First-principles data

Calculations on a neutral O vacancy (next to 1 Ga) in InGaZnO4 (R3m) (under +0.8% of biaxial strain in the (0001) plane (on the ordered crystal's own axes), 28-atom cell, from the pure elements) with DFT-PBE yield a formation enthalpy of 4.09 eV.
Calculations on ordered SnS1.5Se0.5 (Cm) with HSE06@PBE yield a calculated E_g (direct) of 1.989 eV.
Calculations on a neutral hafnium vacancy (V_{Hf}) in C49 hafnium disilicide (Hf-rich limit, 30-atom supercell) with PET-MAD-S 1.6 (machine-learned potential) yield a formation enthalpy of 3.58 eV.
With DFT-PBEsol, we obtain for a (001) film of Pd2Co3 (~8 Å slab cut parallel to the {210} planes of the cubic parent structure) a workfunction of 4.51 eV.
Calculations on a substitutional bromine impurity at the sulfur site (Br_{S}) in wurtzite cadmium sulfide (P63mc) (site fraction 1/24) with DFT-PBEsol yield an energy of substitution of 0.73 eV.
Calculations on SnZnS3 (R3c) with DFT-PBE yield a unit cell dimension a of 6.432 Å and a cell parameter along the c axis of 17.38 Å.
With DFT-PBE, we obtain for the (110) surface of IrSn4 (Ccce) (8.5 Å film) an E_surf of 0.70 J/m².
Calculations on a substitutional carbon impurity at the nitrogen site (C_{N}) (site 2 of 6) in ordered Sc0.5Al0.5N (P3m1) (site fraction 1/18) with DFT (r2SCAN) yield a unit cell dimension a of 3.299 Å, a cell parameter along the c axis of 15.88 Å, a ⟨d⟩ from the doped site to its 4 NNs of 2.070 Å and a relative change in volume per atom of 0.763 %.